| formula | system | method | result |
|---|---|---|---|
| polar orthorhombic (Pca21) Hf0.5Zr0.5O2 with Be on 3.12% of the cation sites and compensating vacancies on 1.56% of the O sites | (111) film at -2% biaxial strain, one quasi-random Zr16Hf15BeO63 cell | r2SCAN+rVV10 | average Born effective charge of Be 2.14 e; average Born effective charge of Hf 5.22 e; average Born effective charge of Zr 5.30 e; average Born effective charge of O -2.62 e |
| polar orthorhombic (Pca21) ZrO2 with Be on 3.12% of the cation sites and compensating vacancies on 1.56% of the O sites | (111) film at -2% biaxial strain, one quasi-random Zr31BeO63 cell | r2SCAN+rVV10 | average Born effective charge of Be 2.01 e; average Born effective charge of Zr 5.36 e; average Born effective charge of O -2.67 e |